First-principles data

We ran r²SCAN on HfSnO₄ in P4̄2₁m (+1.5% [110] uniaxial strain) and found that its average lateral strain is -0.214 %.